DFT results

corundum (Al2O3), vacant O site adjacent to a vacant O site, total magnetization (μB): 1 for q = -1, 0 for q = -2 by HISS + one-dimensional multiphonon theory with HSE06 coupling (remark: such values missed their lab check badly, and real capture can be far faster) => direct multiphonon-emission cross section for conduction-band electron capture at room temperature, q = -1 4.6e-16 cm²
4H-SiC, H in an interstitial position adjacent to Ti incorporated on the Si sublattice, k configuration on the Si sublattice, M(q = +1) = 0 μ_B, M(q = 0) = 1 μ_B by r2SCAN + one-dimensional multiphonon theory with HSE06 coupling (remark: one charge is never the lowest (negative U); one vibration describes it poorly; the carrier changes its orbital on the way; such values missed their lab check badly, and real capture can be far faster) => hole-capture cross section of the 0 charge state at room temperature, direct multiphonon process 5.9e-24 cm²
ordered Hf0.5Zr0.5O2 (space group Pc, monoclinic), Sb incorporated on the Hf sublattice, total magnetization (μB): 1 for q = -4, 0 for q = -5 by DD-r2SCAN + one-dimensional multiphonon theory with HSE06 coupling (remark: one charge is never the lowest (negative U); the same atoms are lower as another defect; an unsure charge correction; the carrier changes its orbital on the way; the repulsion is overstated; such values missed their lab check badly, and real capture can be far faster) => direct multiphonon-emission cross section for conduction-band electron capture at room temperature, q = -4 1.1e-20 cm²